| Compound | System | Functional | Remark | Net Ir growth per cycle (200 °C) [atoms/nm²] |
|---|---|---|---|---|
| thermal ALD of Ir on Ir(211) from Ir(acac)(CO)2, then O2 | doses: 10 Pa for 2 s then 100 Pa for 10 s, with 5 s purges, acac: acetylacetonate | a mean-field microkinetic model on r2SCAN+rVV10//rev-vdW-DF2 (worse than guessing on published processes) | this model missed its lab check; every site acts as a step edge in the model; the precursor already loosens a ligand as it lands; the model has no sink for the precursor's carbon, so any that stays limits growth; self-limited growth, with solid C favoured | 3.8 |